Task: estimate the ωB97X-D3(BJ) result for the TS of the protolysis BCl$_3$(g) + HBr(g) → BBrCl$_2$(g) + HCl(g) (on the singlet potential energy surface).
Answer: breaking B–Cl bond length 1.98 Å, order of the breaking boron-chlorine bond from Mayer analysis 0.83, breaking H–Br bond length 1.69 Å, order of the breaking hydrogen-bromine bond from Mayer analysis 0.48, incipient B–Br bond distance 2.17 Å and Mayer bond order of the forming B-Br bond 0.80

Q: What does r²SCAN with HSE06 band edges give for a Cd-for-Ti substitution (Cd$_{\mathrm{Ti}}$) in tetragonal BaTiO$_3$ (remark: the perfect host is probably unstable at 0 K; the host's gap is unsure; the carriers probably lie mostly on the host's atoms)?
A: The transition level (0/-2) above E$_v$ is 0.42 eV and the transition level (0/-2) below E$_c$ is 2.88 eV.

Task: estimate the RPBE ΔSCF on r²SCAN+rVV10 geometries result for a C atom (bonded to O and 2 C, and to Pd of the surface; C-O 1.34 Å, C-C 1.43 to 1.49 Å, C-surface Pd 2.23 Å) of intact adsorbed acetylacetone (enol) on adsorbate-free Pd (111) facet (adsorbed at an areal density of 0.95/nm²) (remark: not checked against measurements).
Answer: core-level C 1s binding-energy shift (relative to C bonded to O and 2 C in gaseous Hacac, 1.31, 1.38 and 1.49 Å from its heavy neighbours, after adding the adsorbate-free surface's work function) -1.82 eV

Task: estimate the HSE06 result for a Be-for-Mg substitution (Be$_{\mathrm{Mg}}$) in MgZn$_7$Se$_8$ [F$\bar{4}$3m] (ordered alloy).
Answer: only thermodynamically stable charge state 0.00 e